1. Fe₂YO in Imma, #74, uniaxial strain ∥ [010]: -1.5%, transverse dimensions constant: PBEsol (remark: doubtful) E_strain 5.072 meV/atom
2. Hg₄Se₃Te in R3m, #160, biaxially strained by -1% in the (0001) plane: r2SCAN E_strain 1.571 meV/atom, average in-plane stress (tensile positive) -0.794 GPa
3. Nb6Cr in C2/m, +3% biaxial strain in the (010) plane, other dimensions held: PET-MAD-S 1.6 (machine-learned potential) E_strain 26.93 meV/atom, average in-plane stress (tensile positive) 8.290 GPa
4. wurtzite-derived Mg₂PN₃, [010] axis strained uniaxially by +2.4%: PBEsol E_strain 3.840 meV/atom, longitudinal stress in uniaxial tension (+) or compression (−) 4.876 GPa